DFT results

## bare NiSi(010), in the setting Pnma, whose b is the shortest axis versus amorphous SiO2 with 4.1 OH per nm², initial uptake of bis(cyclopentadienyl)ruthenium with no inhibitor, under 10 Pa of precursor
transition-state theory on rev-vdW-DF2//r²SCAN+rVV10 (no better than guessing on published processes) results
remark: this method missed its lab check on sticking probabilities; first steps on ideal surfaces, not a film's selectivity; one patch of a glass that a learned potential made; the slab has a lower form; this approach missed its lab check on selectivity; uptake on NiSi(010) may be too high
log₁₀ of the uptake-rate ratio of NiSi(010) to SiO2 at 150 °C: 18.1
log₁₀ of the uptake-rate ratio of NiSi(010) to SiO2 at 250 °C: 14.6
log₁₀ of the uptake-rate ratio of NiSi(010) to SiO2 at 350 °C: 11.8